Na<sub>2</sub>AgAuTeSe in Pmm2 was studied in PBE, where its energy of mixing from Na2Ag2TeSe and Na2Au2TeSe in the P4mm structure equals -7.512 meV/atom.